Simulation summary

Calculations on an indium–zirconium defect pair (In$_{\mathrm{Hf}}$–Zr$_{\mathrm{Hf}}$) in baddeleyite-type HfO$_{2}$ (charge +1, spin 1, about C1 symmetry, nucleus: Zr with 7 O at 2.04 to 2.22 Å, part of the defect, 2.15 Å from the atom with the most spin) with PBEsol on HSE06 geometries yield a Voronoi spin population of the atom of -0.013 electrons.
Calculations on Ru on Si's site in 4H-SiC (space group P63mc) (4H polytype, charge -1, spin 1/2, on the hexagonal site of Si, about Cs symmetry, nucleus: Si with 4 C at 1.86 to 1.90 Å, 3.09 Å from the atom with the most spin) with PBEsol on HSE06 geometries yield a Voronoi spin population of the atom of 0.033 electrons.